Calculated properties

With r2SCAN, we obtain for a neutral Zn vacancy (site 1 of 2) in Mg2HgZn2Se5 [Cm] (30-atom cell, from the pure elements) a formation enthalpy of 3.83 eV.

With HSE06, we obtain for a neutral Pd interstitial in Y2PdAu3Ga4 [P-4m2] (30-atom cell, from the pure elements) (remark: doubtful: it includes the strain energy of another functional's geometry) a formation enthalpy of 0.37 eV.

Calculations on Va<sub>In</sub><sup>0</sup> in CuIn [No. 87] (24-site supercell, μ_In at the In-rich limit) with PET-MAD-S 1.6 (machine-learned potential) yield a formation enthalpy of 1.20 eV.

Calculations on a neutral Zr-on-Hf antisite in HfZrGe2As2 [P4mm] (24-atom cell, from the pure elements) with HSE06 (remark: doubtful: it includes the strain energy of another functional's geometry) yield a formation enthalpy of -0.33 eV.

Calculations on a neutral Ga vacancy in rock-salt GaP [Fm-3m] (32-atom cell, Ga-rich) with PBEsol yield a formation enthalpy of 1.74 eV.

With r²SCAN+rVV10, we obtain for Va<sub>Pb</sub><sup>0</sup> (site 2 of 3) in MgPb<sub>3</sub>S<sub>3</sub>Se [No. 1] (32-atom supercell, referenced to the pure elements) a formation enthalpy of 2.56 eV.

Calculations on Va<sub>Ti</sub><sup>0</sup> (site 1 of 3) in Ti<sub>5</sub>Ga<sub>2</sub>C<sub>3</sub> [No. 166] (40-atom supercell, referenced to the pure elements) with r2SCAN yield a formation enthalpy of 7.65 eV.

With rev-vdW-DF2, we obtain for Se<sub>Pt</sub><sup>0</sup> in SnPtSe<sub>4</sub> [No. 164] (24-atom supercell, referenced to the pure elements) a formation enthalpy of 1.59 eV.

With vdW-DF-cx, we obtain for a neutral Cu vacancy (site 1 of 2) in Ti2RhPtCu2Al2 [P-4m2] (32-atom cell, from the pure elements) (remark: doubtful: it includes the strain energy of another functional's geometry) a formation enthalpy of 0.62 eV.

Calculations on a neutral Hf-on-Sc antisite in Ba3Sc2HfO9 [P-3m1] (30-atom cell, from the pure elements) with PET-OMat-S (machine-learned potential) yield a formation enthalpy of -2.93 eV.

With HSE06, we obtain for Va<sub>Cu</sub><sup>0</sup> (6-fold site) in Sc<sub>3</sub>Cu<sub>4</sub>Sn<sub>2</sub> [No. 157] (27-atom supercell, referenced to the pure elements) (remark: doubtful: it includes the strain energy of another functional's geometry) a formation enthalpy of 1.51 eV.

With PET-OMat-S (machine-learned potential), we obtain for Va<sub>Zr</sub><sup>0</sup> (8-fold site) in Zr<sub>3</sub>RuFe<sub>2</sub> [No. 123] (24-atom supercell, referenced to the pure elements) a formation enthalpy of 3.94 eV.